{"formula": "SiO2", "sg": "I-42d", "xc": "r²SCAN", "density [g/cm³]": 2.23, "energy above competing phases [meV/atom]": 6, "cohesive energy [eV/atom]": 6.47, "experimental value": "SiO2 (hexagonal quartz-like): density = 2.65 g/cm³; SiO2 (phase not stated): cohesive energy = 1864.9 kJ/mol (298 K)"}
{"formula": "InGeTe", "sg": "R-3m", "xc": "r²SCAN", "magnetic moment [μB/atom]": 0.00}
{"formula": "Mg2ZrIn3", "sg": "Cmmm", "xc": "r²SCAN", "formation energy [eV/atom]": -0.29}
{"formula": "Cd2Zn2TeSe3", "sg": "C2", "xc": "r²SCAN", "density [g/cm³]": 5.53, "energy above competing phases [meV/atom]": 27, "cohesive energy [eV/atom]": 2.60}
{"formula": "Hf5Ru3", "sg": "P4/mmm", "xc": "r²SCAN", "calculated band gap [eV]": 0.00}
{"formula": "BaAu2GeSe4", "sg": "C222_1", "case": "temperature: 300", "xc": "r2SCAN+rVV10", "lattice thermal conductivity along c at 300 K by the Boltzmann equation in r2SCAN [W/(m K)]": 0.62}
{"formula": "CaCd2BeO4", "sg": "I-42m", "xc": "r²SCAN", "electronic permittivity by r2SCAN": 4.10}
{"formula": "YCu2ScTe4", "sg": "P3m1", "case": "temperature: 300, bands: hse06, carriers: holes, doping: 19", "xc": "r2SCAN's bands fitted to HSE06's (with spin-orbit coupling)", "band gap of the bands used, in HSE06 with spin-orbit coupling [eV]": 0.69}
{"formula": "LuBi2O4Br", "sg": "P4/mmm", "xc": "r2SCAN+rVV10", "bulk modulus [GPa]": 82}
{"formula": "Na2ZnSiO4", "sg": "Pc", "xc": "r2SCAN+rVV10", "formation energy [eV/atom]": -2.37}
{"formula": "CaVF5", "sg": "C2/c", "xc": "r²SCAN", "density [g/cm³]": 3.05, "cohesive energy [eV/atom]": 5.27}
{"formula": "Ni3Pt2B2", "sg": "C2/m", "xc": "r²SCAN", "magnetic moment [μB/atom]": 0.00}
{"formula": "Ta2Ni3S8", "sg": "Pbam", "xc": "r²SCAN", "lattice thermal conductivity in its best direction at 300 K by the Boltzmann equation in r2SCAN [W/(m K)]": 37.73}
{"formula": "Mg4TeSe2S", "sg": "I-42m", "xc": "r²SCAN", "formation energy [eV/atom]": -1.39}
{"formula": "BaAs2O6", "sg": "C2/c", "xc": "HSE06", "calculated least direct gap [eV]": 5.00, "calculated band gap with spin-orbit coupling [eV]": 5.00}
{"formula": "(0001) HgPt2Te3 surface", "sg": "P-3m1", "xc": "r2SCAN+rVV10", "ionization potential [eV]": 4.94}